According to GGA-PBEsol, zinc blende AlN with Zn on 4.17% of the cation sites and Ti on 4.17% of the cation sites (stress-free, one quasi-random Al44Zn2Ti2N48 cell) (remark: not checked against measurements) has a ΔE relative to wurtzite of 51.1 meV per formula unit. At the transition-state theory with Eckart tunneling on ωB97M-V//ωB97X-D3(BJ) level, the gas-phase oxidative-addition pathway from RhCl(PF3) + NH3 to RhH(NH2)Cl(PF3) (remark: this method missed its lab check on rates; needs a change of spin, so may be far slower; may be far slower at low pressure) shows a log10 of the high-pressure-limit rate constant (cm³ molecule⁻¹ s⁻¹) for the singlet pathway at 100 °C of -16.8, a log10 of the high-pressure-limit rate constant (cm³ molecule⁻¹ s⁻¹) for the singlet pathway at 200 °C of -16.2, a log10 of the high-pressure-limit rate constant (cm³ molecule⁻¹ s⁻¹) for the singlet pathway at 300 °C of -15.7 and a log10 of the high-pressure-limit rate constant (cm³ molecule⁻¹ s⁻¹) for the singlet pathway at 400 °C of -15.3. At the HSE06 on r²SCAN geometries level, the (0001) SF with the Zhdanov sequence (4,3) in silicon carbide (SiC) in P6_3mc (6H stacking, Zhdanov indices ordered towards the Si-face side) shows a potential energy offset for electrons across the fault, cation-face side minus anion-face side of -0.046 eV. According to r²SCAN molecular dynamics, a PKA on the Ge sublattice of ordered Si0.5Ge0.5 in F-43m (E_PKA = 20.6 eV, one run, T = 0 K, 144 atoms, CN = 4 (Si), initial velocity along [1 0.08 0.09], 55° off the PKA→bonded neighbor vector, impact parameter b = 1.4 Å to Si 4.4 Å ahead) has a time of maximum potential energy of 142.3 fs, a distance between the recoiling atom and its original site at the time of maximum PE of 3.92 Å, a minimum Ge–Ge pair separation r_min attained in the simulation box of 2.01 Å, a d_min(Ge–Si) reached in the cell of 1.89 Å and a minimum Si–Si pair separation r_min attained in the simulation box of 2.00 Å. According to r²SCAN-D4//ωB97X-D3(BJ), the gas-phase dissociative ionization e⁻ + Co(SiCl3)(CO)4 → Co(CO)4⁺ + SiCl3 + 2 e⁻ (remark: not checked against measurements; the double hybrid and the other functionals disagree; a ground state's spin is unsure) has a thermodynamic threshold (T = 0 K) of 10.69 eV. According to RPBE, W_Ru in B2 ruthenium aluminide in Pm-3m (remark: not checked against measurements) has a V_rel of 4.4 Å³, a biaxial strain coefficient of the formation energy, (001) plane, tensile strain positive of -56 meV/% and a strain coefficient of the formation energy for uniaxial stress along [100], tension positive of -19 meV/%. According to r²SCAN+rVV10//rev-vdW-DF2, the reaction Ru(Me-amd)2(CO)2(g) + 1/3 Si3H8(g) → RuSi(s) + 2 CH3NCCH2(g) + 2 HCN(g) + 2 CO(g) + 13/3 H2(g) (Me-amd: N,N'-dimethylacetamidinate) (remark: this method missed its lab check, putting depositions too far uphill) has a reaction energy (electronic) of 8.21 eV, a free energy of reaction, ΔGr, at 200 °C and a partial pressure of 1 bar for each gas of 1.08 eV, a free energy of reaction, ΔGr, at 300 °C and a partial pressure of 1 bar for each gas of -0.16 eV and a free energy of reaction, ΔGr, at 400 °C and a partial pressure of 1 bar for each gas of -1.41 eV. According to r²SCAN+rVV10//rev-vdW-DF2, the reaction SiCl2OH* → SiCl2* + OH* on Si-terminated Mo3Si(110) (remark: not checked against measurements) has a reaction energy at infinite separation of the adsorbed species of 0.37 eV.